Simulation summary

HSE06 hybrid DFT run on monoclinic Sn5Te6 [C2/m], I_Te defect (site 1 of 2), 1 out of 18 finished: density of states N(E) averaged over approximately EF ± 0.4 eV = 0.405 states/eV per atom
OFR2 run on Cu8GaGe2 [Immm] finished: density of states N(E) averaged over approximately EF ± 0.4 eV = 0.278 states/eV per atom
HSE06 hybrid DFT run on orthorhombic Ba2Au3Ge [Pmm2], Pd_Au defect (next to 3 Au), with 8.33% palladium finished: density of states N(E) averaged over approximately EF ± 0.4 eV = 0.408 states/eV per atom
SOGGA run on triclinic In4Ga2P3Sb3 [P1], v_In^× defect (site 4 of 4), 36-atom host supercell finished: density of states N(E) averaged over approximately EF ± 0.4 eV = 0.239 states/eV per atom
HISS run on trigonal InAl5P4Sb2 [P3m1], In_P^× defect (site 4 of 4), 48-atom host supercell finished: density of states N(E) averaged over approximately EF ± 0.4 eV = 0.124 states/eV per atom
DFT (PBEsol) run on Sr2Au4CuSi3 [P-4m2] finished: density of states N(E) averaged over approximately EF ± 0.4 eV = 0.354 states/eV per atom
r2SCAN meta-GGA run on MgLaNi4 [F-43m], Zn substituting for Mg, 1 in 4 finished: density of states N(E) averaged over approximately EF ± 0.4 eV = 0.800 states/eV per atom
DFT-LDA run on orthorhombic MgScPt [Pnma], v_Pt^× defect, 24-atom host supercell finished: density of states N(E) averaged over approximately EF ± 0.4 eV = 0.746 states/eV per atom
HSE06 hybrid DFT run on hexagonal Zr2PtPdAl2 [P-6m2], v_Pt^× defect, 36-atom host supercell finished: density of states N(E) averaged over approximately EF ± 0.4 eV = 0.490 states/eV per atom
HSE03 run on TaWCr2 [P4/mmm], neutral N interstitial, 32-atom cell finished: density of states N(E) averaged over approximately EF ± 0.4 eV = 0.512 states/eV per atom
HSE06 hybrid DFT run on Hf2NiSi3 [Fmmm] finished: density of states N(E) averaged over approximately EF ± 0.4 eV = 0.190 states/eV per atom
HSE06 hybrid DFT run on tetragonal Nb2FeB2 [P4/mbm], v_Nb^× defect, 30-atom host supercell finished: density of states N(E) averaged over approximately EF ± 0.4 eV = 0.277 states/eV per atom, spin polarization ratio near the Fermi energy = 6.73 %, total spin magnetic moment of the cell = 13.96 μ_B, largest on-site spin moment = 2.883 μ_B
r2SCAN meta-GGA run on hexagonal In2Se [P6_3/mmc], v_In^× defect, 24-atom host supercell finished: density of states N(E) averaged over approximately EF ± 0.4 eV = 0.195 states/eV per atom
HISS run on rhombohedral TiRu4NiAl2 [R-3m], v_Al^× defect, 32-atom host supercell finished: density of states N(E) averaged over approximately EF ± 0.4 eV = 0.557 states/eV per atom
r2SCAN+SOC run on γ-Nb4N3, Zn_Nb defect (5-fold site), 1 out of 20 finished: density of states N(E) averaged over approximately EF ± 0.4 eV = 0.380 states/eV per atom
DFT-LDA run on trigonal Zr3Co2PdAl3 [P31m], Pd_Al^× defect, 27-atom host supercell finished: density of states N(E) averaged over approximately EF ± 0.4 eV = 0.683 states/eV per atom
r2SCAN+SOC run on D019 WIr3 [P6_3/mmc], Pd_Ir defect, 1 out of 18 finished: density of states N(E) averaged over approximately EF ± 0.4 eV = 0.583 states/eV per atom
HSEsol run on tetragonal Ca4Au3Sb [I4/mmm], v_Au^× defect (14-fold site), 32-atom host supercell (remark: doubtful) finished: density of states N(E) averaged over approximately EF ± 0.4 eV = 0.408 states/eV per atom
HSE06 hybrid DFT run on orthorhombic CrAu5 [Cmmm], v_Cr^× defect, 24-atom host supercell finished: density of states N(E) averaged over approximately EF ± 0.4 eV = 0.259 states/eV per atom, spin polarization ratio near the Fermi energy = -6.55 %, total spin magnetic moment of the cell = 4.707 μ_B, largest on-site spin moment = 4.080 μ_B
HSE06 hybrid DFT run on monoclinic Si7C [Cm], B_C defect (site 1 of 2), with 25% boron finished: density of states N(E) averaged over approximately EF ± 0.4 eV = 0.091 states/eV per atom
DFT (PBEsol) run on hexagonal Pd3C [P6_322] finished: density of states N(E) averaged over approximately EF ± 0.4 eV = 0.433 states/eV per atom, Voigt–Reuss–Hill shear modulus = 64.23 GPa, polycrystalline Young's modulus (Hill) = 175.1 GPa, C11 = 289.8 GPa, C12 = 179.9 GPa, C13 = 171.6 GPa
r2SCAN meta-GGA run on monoclinic Mg2Pd3As2 [C2/m], v_As^× defect, 28-atom host supercell finished: density of states N(E) averaged over approximately EF ± 0.4 eV = 0.368 states/eV per atom
r2SCAN meta-GGA run on Zr4PtCu [P2/m] finished: density of states N(E) averaged over approximately EF ± 0.4 eV = 0.700 states/eV per atom
rVV10 run on rhombohedral TiTe2 [R-3m], v_Te^× defect, 36-atom host supercell (remark: doubtful: it relaxed to a cell whose proportions differ from the given one's by over 8%) finished: density of states N(E) averaged over approximately EF ± 0.4 eV = 0.594 states/eV per atom